crystal; system; method; average distance between the defect N atom and 3 neighboring W atoms [Å]; average distance between the defect O atom and 3 neighboring W atoms [Å]
2H-tungsten diselenide; defect pair of selenium-site oxygen and selenium-site nitrogen, 2H, expt. lattice, q = -1, defect point group C_3v; DFT-PBEsol; 2.018; 2.088